{"formula": "Ga-Zn-O in the amorphous phase (Ga:Zn at. ratio 1:1)", "case": "Ga atom (bonded to 4 O; 2.74 Å from the defect) at interstitial H (charge -1; as H on metal; nearest metals Zn at 1.7 Å, Ga at 1.8 Å, Zn at 2.6 Å, Ga at 2.7 Å and Zn at 2.7 Å)", "xc": "LAK on r2SCAN geometries", "remark": "such values missed their lab check; a learned potential made the glass; usually not the lowest form at this charge", "quadrupole coupling C_Q of ⁷¹Ga [MHz]": -15.7}
{"formula": "amorphous In-Ga-Zn oxide (In:Ga:Zn = 1:4:1)", "case": "Ga atom (with a share of the trapped electrons; neighbours O at 1.83, 1.88 and 1.94 Å; nearest metal Zn at 2.40 Å; 1.74 Å from the defect) at an O vacancy (charge 0; the missing O was bonded to 1 Ga and 2 Zn; nearest metals Zn at 1.5 Å, Ga at 1.7 Å, Zn at 1.9 Å, Ga at 3.2 Å and In at 3.6 Å)", "xc": "LAK on r2SCAN geometries", "remark": "such values missed their lab check; a learned potential made the glass; includes a lasting rearrangement of the glass", "quadrupole coupling C_Q of ⁷¹Ga [MHz]": -20.6, "field-gradient asymmetry η": 0.88}